Simulation summary

Compound; System; Functional; Remark; Magnitude of the electrostatic potential step across a lone α-In2Se3 layer on this lattice [V]; Monolayer 2D elastic constant C11 [N/m]; Monolayer 2D elastic constant C12 [N/m]
two-quintuple-layer α-In2Se3 slab (tetrahedral sides adjoining the van der Waals gap) during interlayer slip from AcBbA-BcCaB to AcBbA-CaAbC; under a vertical pressure of 1 GPa, sites lettered from the bottom, anions in capitals; r2SCAN+rVV10; not checked against measurements; 1.364; 75.8; 30.2